an estimate of Ce³⁺'s light (r2SCAN+U ΔSCF and a learned potential's force constants) gives SrAl4O7 (C2/c) an estimated Stokes shift for trivalent cerium of 0.18 eV and an estimated PL linewidth of each Ce(III) doublet component at T = 300 K of 174 meV.